Simulation summary

| Formula | Symmetry | System | Theory | Remark | Result |
|---|---|---|---|---|---|
| V3Ru4Zn (11-20) surface | R-3m | 4.2 Å thick film | WC | - | DOS near E_F (about ±0.2 eV) 0.961 states/eV per atom |
| NbW (001) surface | P4/nmm | 6.5 Å thick film | DFT (PBEsol) | - | DOS near E_F (about ±0.2 eV) 1.784 states/eV per atom |
| YB2C (100) surface | Pbam | 6.7 Å thick film | r²SCAN+D3(BJ) | - | DOS near E_F (about ±0.2 eV) 0.144 states/eV per atom |
| NiFe | - | slab cut parallel to the (110) plane, approximately 10 Å thick, {110} in cubic notation, with molybdenum replacing the outermost iron | vdW-DF-cx | - | DOS near E_F (about ±0.2 eV) 1.396 states/eV per atom; spin polarization near E_F -29.56 %; maximum local spin moment 2.466 μB |
| HfGaAl | P4/nmm | (001) surface, 20.9 Å film | DFT (r2SCAN) | - | DOS near E_F (about ±0.2 eV) 0.435 states/eV per atom |
| Pd6ZnSi | I4/mmm | - | DFT (PBEsol) | - | DOS near E_F (about ±0.2 eV) 0.450 states/eV per atom; Hill-averaged shear modulus G_H 53.99 GPa; polycrystalline Young's modulus (Hill) 148.2 GPa; C11 257.7 GPa; C12 137.0 GPa; C13 180.7 GPa |
| Ti2In | P63/mmc | (11-20) surface, 4.7 Å film | DFT (LDA) | - | DOS near E_F (about ±0.2 eV) 2.224 states/eV per atom |
| SrCa5Zn4 (101) surface | P4/mmm | 10.8 Å thick film | DFT (PBEsol) | doubtful | DOS near E_F (about ±0.2 eV) 0.910 states/eV per atom |
| HfZrGe2 | Pmc21 | - | r²SCAN+SOC | - | DOS near E_F (about ±0.2 eV) 0.186 states/eV per atom |
| Hf3Mn2Pd (110) surface | P4/mmm | 9.0 Å thick film | hybrid DFT (HSE06) | - | DOS near E_F (about ±0.2 eV) 0.446 states/eV per atom; spin polarization near E_F 5.50 %; maximum local spin moment 3.886 μB |
| HfTaCN | P3m1 | - | hybrid DFT (HSE06) | - | DOS near E_F (about ±0.2 eV) 0.157 states/eV per atom; mean Fermi speed 5.331 10⁵ m/s |
| La2In (010) surface | Pnma | 11.1 Å thick film | BEEF-vdW | - | DOS near E_F (about ±0.2 eV) 1.636 states/eV per atom |